Calculations on a two-dimensional (2D) nanosheet of monoclinic NpSeO5 (space group P2_1/m) (1 monolayer) with rVV10+U yield a maximum spin magnetic moment on a single atom of 0.788 μB.